First-principles data

interstitial H near the interface of GeO2 on Ge(110), 5.6 Å into the amorphous GeO2 from interface 2, bonded to 1 O at charge +1, bonded to 1 O at charge -1 by TASK (remark: one site in one model; shallow levels aren't counted; its rebonding leaves an atom further out short of a bond; the H stays a proton, with its electrons on the stack's own atoms) => preferred charge state for a Fermi level at the Ge valence-band edge 1 e, stable charge state with the Fermi level at the conduction band minimum of Ge -1 e
Si vacancy near the interface of a pseudomorphic Ge layer grown on Si(001), 2.1 Å from interface 1 into the Si, bonded to 4 Si atoms by HISS (remark: one site in one model; shallow levels aren't counted; the defect moves or rebonds away from this site; a nearby site is lower) => preferred charge state for a Fermi level at the Ge valence-band edge -1 e, stable charge state with the Fermi level at the conduction band minimum of Ge -2 e